Simulation summary

With r2SCAN+D3(BJ), we obtain for Zn substituting for Al in LuAlB2O6 (R-3) (1 in 4) (remark: doubtful: it includes the strain energy of another functional's geometry) a ΔE$_{sub}$ of 6.56 eV.
Calculations on ordered Mg$_{0.5}$Cd$_{0.5}$S$_{0.5}$Se$_{0.5}$ (Cm) with GGA-PBEsol yield a directionally averaged hole effective mass (harmonic mean) of 0.505 m_0, a Voigt–Reuss–Hill shear modulus of 15.79 GPa, a Young's modulus (Voigt–Reuss–Hill average) of 43.13 GPa, an isotropic Poisson ratio (VRH) of 0.366 and an isotropic aggregate V$_P$ of 4.285 km/s.